Computed values

Hf3 Mn4 Ta1 (P4/mmm), (110) surface plane, 8.7 Å film / DFT (r2SCAN) / average DOS within approximately ±0.2 eV of the Fermi level 0.792 states/eV per atom / degree of spin polarisation around E<sub>F</sub> -31.21 % / maximum site-projected spin moment 3.350 μB